{"compound": "Li(NH₃)B₃H₈", "space_group": "Cc", "method": "r²SCAN+rVV10", "energy above the convex hull [meV/atom]": 78, "cohesive energy per atom [eV/atom]": 3.46, "theoretical density [g/cc]": 0.80}
{"compound": "rubidium actinium iodide (RbAc₂I₇)", "space_group": "Cmmm", "method": "r²SCAN+rVV10", "energy above the convex hull [meV/atom]": 131, "cohesive energy per atom [eV/atom]": 3.57, "theoretical density [g/cc]": 4.42, "DFT+SOC formation energy [eV/atom]": -1.683}